First-principles data

1. bare W(100), one impact of a neutral 25 eV He atom, incident along the normal, on a line that passes 1.63 Å from W at the top and 1.06 Å from W 1.5 Å below the top, slab at 0 K: RPBE on r2SCAN geometries (remark: not checked against measurements; a longer run might end differently; the slab is thin for this impact; one trajectory, not a mean) lasting energy change (of the relaxed slab holding the He and whatever left it, at rest, over the untouched slab and the free projectile) 6.19 eV
2. TiSi2 [Cmcm, #63], tin diffusion via vacancies, substituting for Si, with an Si vacancy partner, cell setting a < c < b: optB86b-vdW on r2SCAN geometries (remark: not checked against measurements) solute-vacancy binding energy (positive if they attract) 0.38 eV